α-cristobalite SiO2(101) with a single-silanol density of 4.9 nm⁻², band of the O-H stretch of hydrogen-bonded OH bonded to Si (one mode per cell) at the reacting site after the step O-SiMe3* + MgCp2 → O-Mg(C5H5)* + Si(C5H5)Me3 (earlier: SiMe3(NMe2) binds at O-H and loses NMe2 as HNMe2), 1.6 nm² cell; DFT-PBEsol (remark: the product may have lower forms); d_avg of the bonds involved in the stretching mode 0.997 Å